First-principles data

With hybrid DFT (HSE06), we obtain for the (100) surface of MgHg3ZnTe5 [Imm2] (9.1 Å film) a calculated direct band gap of 1.723 eV. Calculations on the point defect Mn_Zn (site 2 of 2) in CdHgZn2S4 [No. 156] (1/8 substitution) with MACE-MPA-0 (machine-learned potential) yield a substitution energy of 0.30 eV. With RPBE+D3, we obtain for Sb2SeTe2(010) [No. 8] (8.4 Å thick) an electron affinity (EA) of 3.65 eV. Calculations on the neutral point defect Ga_Al (site 2 of 3) in GaAl5As6 [No. 12] (36-atom simulation cell) with DFT (PBE) yield an average outward displacement of the defect's nearest neighbors of 0.034 Å and a largest host-atom relaxation distance of 0.040 Å. With DFT (r2SCAN), we obtain for YSc3InN5 [No. 107] an atomic volume of 12.4 Å^3/atom. With rVV10, we obtain for 2H-tungsten ditelluride (remark: doubtful) a harmonic mean of the directional hole effective masses of 1.248 mₑ. With DFT (PBE), we obtain for BaSrZr2O6 [No. 225] an average high-frequency dielectric constant of 4.731, a directionally averaged long-wavelength refractive index of 2.175 and a birefringence (ne − no) of 0.000. With DFT (PBE), we obtain for V2Mn [No. 164] an a-axis lattice constant of 4.062 Å, a unit-cell edge length c of 2.604 Å, a mass density of 7.000 g/cm^3, an average nearest-neighbor distance ⟨dNN⟩ of 2.492 Å and a smallest interatomic separation of 2.492 Å. With DFT (PBEsol), we obtain for the point defect Cd_In in In2Al3P4As [No. 8] (1/6 substitution) a substitution energy of 1.02 eV. With DFT (PBEsol), we obtain for C49 titanium disilicide(100) (7.0 Å thick) a work function φ of 4.31 eV. Experiment gives TiSi2 (Fddd) a work function of 3.95 eV. Calculations on the neutral point defect v_Pd (4-fold site) in Pd6GeSi2 [No. 157] (27-atom host supercell, chemical potentials taken from the elemental phases) with DFT (r2SCAN) yield a formation enthalpy of 1.33 eV. With r2SCAN+rVV10, we obtain for Na4MoWO8 [F-43m] a ΔHf of -2.31 eV/atom. With DFT (PBE), we obtain for RuNiSi4(101) [No. 123] (6.4 Å thick) an electronic DOS in a window of about ±0.2 eV centered on the Fermi energy of 0.400 states/eV per atom. With EAM (force field), we obtain for delta-TaNi3(100) (6.4 Å thick) a specific surface energy of 2.04 J/m^2. Calculations on Al substituting for Ge in Si2GeO6 [C2] (1 in 4) with PBE+D3 (remark: doubtful: it includes the strain energy of another functional's geometry) yield a substitution energy of -1.49 eV. With DFT (LDA), we obtain for FeB-type titanium monosilicide(100) [No. 62] (9.6 Å thick) an electronic DOS in a window of about ±0.2 eV centered on the Fermi energy of 0.561 states/eV per atom. With DFT (PBEsol), we obtain for a (111)-oriented film of Fe (iron) (≈12 Å thick, Fe → Mn substitution at the outermost Fe sites) a work function φ of 3.95 eV. With HSE06@PBE, we obtain for Ge2Sn3SiN8 [No. 6] a calculated maximum gap around the Fermi energy of 2.317 eV and a calculated HOMO-LUMO energy gap ΔEHL of 2.317 eV. With hybrid DFT (HSE06), we obtain for a sheet of WMo2S4Te2 an electron affinity (EA) of 3.52 eV. Calculations on Cu12Sn2SiGe [No. 42] with DFT (PBE) yield an electronic DOS in a window of about ±0.4 eV centered on the Fermi energy of 0.260 states/eV per atom and an energy of mixing ΔE_mix (reference states: Cu6SnGe and Cu6SnSi, both in space group Pmm2) of 0.349 meV per atom. Calculations on the (110) surface of Mg3ZnS4 [P4/mmm] (5.1 Å film) with RPBE yield an electron affinity (EA) of 2.86 eV. Calculations on L10 CoNi(110) (5.1 Å thick) with DFT (PBEsol) yield an electronic DOS in a window of about ±0.2 eV centered on the Fermi energy of 1.560 states/eV per atom, a DOS spin polarization near EF of -78.89 % and a largest atomic spin magnetic moment of 1.925 μ_B. Calculations on NiAgCu2(110) [No. 99] (5.7 Å thick) with DFT (PBEsol) yield a work function φ of 4.81 eV. Calculations on the neutral point defect v_O (site 5 of 8) in SiO2 (silica) [No. 1] (24-atom simulation cell) with HSE06@PBE yield a calculated maximum gap around the Fermi energy of 6.272 eV and a calculated HOMO-LUMO energy gap ΔEHL of 6.272 eV. When undoped SiO2 (amorphous, fused silica) is measured, the band gap is 8.9 eV. Calculations on a two-dimensional crystal of Sn3S2Se4 [No. 12] (1L) with DFT (r2SCAN) (remark: doubtful) yield an electron effective mass of 0.34 mₑ. With DFT (PBE), we obtain for the (0001) surface of TaGe2 [P6222] (9.0 Å film) a work function φ of 4.37 eV. Calculations on the neutral point defect La_i in LaNiSi [No. 109] (30-atom simulation cell) with DFT (PBE) yield a largest host-atom relaxation distance of 0.526 Å. Calculations on the neutral point defect v_Co (next to 6 Co, 1 Ge and 6 Si) in ordered CoGe0.25Si0.75 [No. 146] (32-atom host supercell, chemical potentials taken from the elemental phases) with DFT (PBEsol) yield a formation enthalpy of 1.58 eV. Calculations on the point defect Sb_Ge (next to 1 Pb and 3 Si) in PbSiGe2 [No. 160] (1/14 substitution) with r2SCAN+SOC yield an electronic DOS in a window of about ±0.4 eV centered on the Fermi energy of 0.181 states/eV per atom. Calculations on AgInS2 (silver indium sulfide) [No. 33] with DFT (r2SCAN) yield a ΔHf of -0.59 eV/atom. Calculations on Ba4HfZr3S12 [No. 2] with DFT (r2SCAN) (remark: doubtful) yield a harmonic mean of the directional hole effective masses of 0.408 mₑ. Calculations on the (100) facet of Pd4S (tetrapalladium sulfide) [No. 114] (7.7 Å thick) with PBE+rVV10L (remark: doubtful: it includes the strain energy of another functional's geometry) yield a specific surface energy of 1.53 J/m^2.